{"formula": "HfTi2VO8", "sg": "Cm", "case": "neutral Ti vacancy (6-fold site), 36-atom cell", "xc": "PBEsol", "total spin moment per cell [Bohr magnetons]": 1, "largest atomic spin magnetic moment [Bohr magnetons]": 0.301}